1. (010)-oriented monoclinic Au6 In2 Pd1 surface (C2/m, no. 12), 8.2 Å film: r2SCAN (remark: doubtful) density of electronic states g(E) within roughly 0.2 eV on either side of the Fermi level 0.286 states/eV per atom
2. (010)-oriented orthorhombic Mo2 Ta1 W1 surface (Immm, no. 71), 9.0 Å film: PBEsol density of electronic states g(E) within roughly 0.2 eV on either side of the Fermi level 0.713 states/eV per atom
3. (110)-oriented cubic Fe1 Ru1 Sc1 Zr1 surface (F$\bar{4}$3m, no. 216), 8.9 Å film: HSE06 density of electronic states g(E) within roughly 0.2 eV on either side of the Fermi level 0.426 states/eV per atom, near-E$_F$ spin polarization -9.34 %, highest spin moment of any atom 2.750 μ_B
4. (001)-oriented tetragonal B1 C1 Co1 La1 surface (P4/nmm, no. 129), 7.7 Å film: HISS (remark: doubtful: the cells may be in different spin or electronic states, so their differences needn't come from the stated change) density of electronic states g(E) within roughly 0.2 eV on either side of the Fermi level 0.097 states/eV per atom, near-E$_F$ spin polarization -10.52 %, highest spin moment of any atom 1.425 μ_B
5. (101)-oriented tetragonal Ag1 Pt2 Zn2 surface (P4/mbm, no. 127), 10.5 Å film: HSEsol density of electronic states g(E) within roughly 0.2 eV on either side of the Fermi level 0.249 states/eV per atom
6. P4 V1, slab model of the (001) surface, about 8 Å thick, with Sb for the outermost P: LDA density of electronic states g(E) within roughly 0.2 eV on either side of the Fermi level 0.440 states/eV per atom
7. (010)-oriented orthorhombic Ni2 Sc1 Y1 Zn1 surface (Imm2, no. 44), 10.4 Å film: HSE06 density of electronic states g(E) within roughly 0.2 eV on either side of the Fermi level 0.638 states/eV per atom
8. HfZrCSb (P-3m1), (11-20) surface, 8.5 Å film: PBEsol density of electronic states g(E) within roughly 0.2 eV on either side of the Fermi level 0.464 states/eV per atom
9. (0001)-oriented hexagonal Mg3 Zr4 surface (P6$_3$/m, no. 176), 9.9 Å film: rev-vdW-DF2 density of electronic states g(E) within roughly 0.2 eV on either side of the Fermi level 1.099 states/eV per atom
10. (100)-oriented tetragonal C2 Mn2 Sr1 surface (I4/mmm, no. 139), 3.5 Å film: optPBE-vdW density of electronic states g(E) within roughly 0.2 eV on either side of the Fermi level 0.504 states/eV per atom, near-E$_F$ spin polarization 7.51 %, highest spin moment of any atom 1.293 μ_B
11. Mn1 Si2, slab model of the (001) surface, about 15 Å thick, with Au for the outermost Si: PBEsol+SOC density of electronic states g(E) within roughly 0.2 eV on either side of the Fermi level 0.551 states/eV per atom, highest spin moment of any atom 1.846 μ_B, maximum magnitude of the site-projected orbital moment 0.036 μ_B
12. tetragonal Ag1 Al2 Mn1 (P4/mmm, no. 123): r²SCAN+SOC density of electronic states g(E) within roughly 0.2 eV on either side of the Fermi level 0.348 states/eV per atom, highest spin moment of any atom 3.065 μ_B, maximum magnitude of the site-projected orbital moment 0.009 μ_B
13. ScZr8 (P6/mmm): r²SCAN+SOC density of electronic states g(E) within roughly 0.2 eV on either side of the Fermi level 0.585 states/eV per atom
14. (001)-oriented orthorhombic Hf1 Sb1 Ti2 surface (Cmcm, no. 63), 7.8 Å film: r2SCAN density of electronic states g(E) within roughly 0.2 eV on either side of the Fermi level 1.223 states/eV per atom
15. (010)-oriented monoclinic Ba3 O6 Tc1 surface (C2/m, no. 12), 12.0 Å film: r2SCAN density of electronic states g(E) within roughly 0.2 eV on either side of the Fermi level 0.811 states/eV per atom
16. Fe3Al, (10-10) film, about 9 Å thick ({10-10} on the underlying hexagonal axes): PBEsol density of electronic states g(E) within roughly 0.2 eV on either side of the Fermi level 1.067 states/eV per atom, near-E$_F$ spin polarization -6.20 %, highest spin moment of any atom 2.285 μ_B
17. trigonal C1 N1 Nb2 (P3m1, no. 156): PBEsol density of electronic states g(E) within roughly 0.2 eV on either side of the Fermi level 0.358 states/eV per atom
18. orthorhombic In1 Mg1 Sr3 (Cmcm, no. 63): r²SCAN+SOC density of electronic states g(E) within roughly 0.2 eV on either side of the Fermi level 0.636 states/eV per atom
19. (0001)-oriented rhombohedral Ga4 Ir2 Sc1 surface (R$\bar{3}$m, no. 166), 13.8 Å film: LDA density of electronic states g(E) within roughly 0.2 eV on either side of the Fermi level 0.535 states/eV per atom
20. (100)-oriented monoclinic Pd5 Sn1 surface (C2/m, no. 12), 16.5 Å film: OFR2 density of electronic states g(E) within roughly 0.2 eV on either side of the Fermi level 0.799 states/eV per atom
21. orthorhombic Au5 Ta1 (Amm2, no. 38): HSE06 density of electronic states g(E) within roughly 0.2 eV on either side of the Fermi level 0.361 states/eV per atom
22. Al1 Au2, slab model of the (001) surface, about 11 Å thick, with Ag for the outermost Au: PBEsol density of electronic states g(E) within roughly 0.2 eV on either side of the Fermi level 0.250 states/eV per atom
23. (010)-oriented orthorhombic Au1 La2 Mg4 Ni1 surface (Amm2, no. 38), 11.0 Å film: r2SCAN density of electronic states g(E) within roughly 0.2 eV on either side of the Fermi level 0.661 states/eV per atom
24. CoO2 (R-3m), sheet, 2 layers: rVV10 density of electronic states g(E) within roughly 0.2 eV on either side of the Fermi level 0.788 states/eV per atom, near-E$_F$ spin polarization -75.56 %, highest spin moment of any atom 0.713 μ_B
25. (110)-oriented tetragonal C1 La5 S4 surface (I4/m, no. 87), 19.3 Å film: vdW-DF2 density of electronic states g(E) within roughly 0.2 eV on either side of the Fermi level 0.562 states/eV per atom
26. (010)-oriented monoclinic Mo1 N6 Sc5 surface (C2/m, no. 12), 9.3 Å film: HSE06 density of electronic states g(E) within roughly 0.2 eV on either side of the Fermi level 0.391 states/eV per atom
27. tetragonal Ag1 Pd1 Si2 Sr1 (I$\bar{4}$m2, no. 119): r2SCAN density of electronic states g(E) within roughly 0.2 eV on either side of the Fermi level 0.401 states/eV per atom
28. (100)-oriented tetragonal Rh2 Sr1 Zn2 surface (I4/mmm, no. 139), 10.6 Å film: MVS density of electronic states g(E) within roughly 0.2 eV on either side of the Fermi level 0.564 states/eV per atom
29. Y4SiSe3 (I4/mmm), (100) surface, 11.4 Å film: r²SCAN+SOC density of electronic states g(E) within roughly 0.2 eV on either side of the Fermi level 0.316 states/eV per atom
30. (11$\bar{2}$0)-oriented rhombohedral LaNiO$_3$ surface, 10.8 Å film: AM05 density of electronic states g(E) within roughly 0.2 eV on either side of the Fermi level 0.613 states/eV per atom
31. (110)-oriented tetragonal Al8 Cu1 surface (I4/mmm, no. 139), 11.9 Å film: PBEsol density of electronic states g(E) within roughly 0.2 eV on either side of the Fermi level 0.380 states/eV per atom
32. (0001)-oriented trigonal Co1 Ni2 surface (P$\bar{3}$m1, no. 164), 12.0 Å film: rVV10 density of electronic states g(E) within roughly 0.2 eV on either side of the Fermi level 1.274 states/eV per atom, near-E$_F$ spin polarization -74.83 %, highest spin moment of any atom 1.691 μ_B